Computed values

- ReP4 (space group P-1), carriers: electrons: hybrid DFT (HSE06) HSE06 electron effective mass along the lightest direction 0.13 m_e, HSE06 electron effective mass along the heaviest direction 0.76 m_e, assured electron DOS mass mde calculated with the HSE06 hybrid functional 0.52 m_e, HSE06 conduction-band complexity factor 2.9, assured electron complexity factor (HSE06) 2.9, HSE06 minimum direct CB1–CB2 splitting near the CBM 0.93 eV